Simulation summary

crystal; symmetry; case; method; result
orthorhombic LiAg2Br3; Cmmm, orthorhombic; -; WC; Debye temperature from elastic constants 177.2 K
PbSnSe2; R-3m; (11-20) surface, 6.4 Å film; revTPSS; work function φ 4.1 eV
orthorhombic TiGeSi; Fdd2, orthorhombic; (100) facet, film thickness 3.7 Å; PBEsol; γ_surf 1.9 J/m^2
trigonal ordered AlAs0.5Sb0.5; P3m1, trigonal; (11-20) facet, film thickness 4.2 Å; HSE06@PBE; conduction band minimum below the vacuum level 3.5 eV